Calculated properties

CoCuNiTi, film with its surfaces parallel to the (110) planes, ~8 Å thick by r²SCAN → density of states within about 0.2 eV of the Fermi level 0.607 states/eV per atom, spin polarisation near the Fermi level -33.53 %, largest spin moment on one atom 1.254 μB
GaNi5Se2 [I4/mmm] by HSE → calculated band gap 0.0 eV
La2Pt3NiIn2 [P3m1] by HSE (remark: doubtful: it includes the strain energy of another functional's geometry) → formation energy -0.9 eV/atom
Mo2NbS10Ti2 [Cm] by HSE03 → density of states within about 0.4 eV of the Fermi level 0.348 states/eV per atom
CuS4SbSn [Imma], P_Sb center, substituted fraction x = 1/4 by GGA-PBEsol → substitution energy 0.5 eV
IrScTi [P-62m], (10-10) surface, thickness t = 9.4 Å by r²SCAN → mean distance to the nearest neighbour 2.545 Å, distance between the film's outermost nuclei 8.393 Å, shortest distance between two atoms 2.314 Å
AsCaLi, film with its surfaces parallel to the (001) planes, ~8 Å thick by SOGGA → calculated band gap 0.7 eV
Al2CuIr [Cmme], Al_Cu⁰ center, 32 atoms per supercell by vdW-DF2 → density of states within about 0.4 eV of the Fermi level 0.253 states/eV per atom
Y2Cu2Ga [C2/c], (010) surface, 5.4 Å film by HSE → work function 3.2 eV
pseudobrookite O5Sc2Ti, (001) surface, thickness t = 20.0 Å by vdW-DF3-opt1 → calculated smallest direct gap 3.411 eV
GeMgSb2 [I-42d] by GGA-PBEsol → formation energy 0.0 eV/atom
YZn9Zr2 [C2/m] by BLYP → density of states within about 0.4 eV of the Fermi level 0.683 states/eV per atom